Calculated properties

Formula & System & Functional & Ru-C distance in the transition state (breaking bond) [Å] & Magnitude of the transition state's imaginary frequency (rigid slab) [cm-1] & Net Bader charge on the adsorbate in the transition state [e] & Zero-point correction to the forward barrier [eV] \\
\hline
reaction Ru(C2H5)Cp(CO)2* → RuCp(CO)2* + C2H5* on Ru(0001) precovered with 7.5 H per nm² & 1.59 nm² cell & rev-vdW-DF2 & 2.52 & 350 & -0.89 & -0.13 \\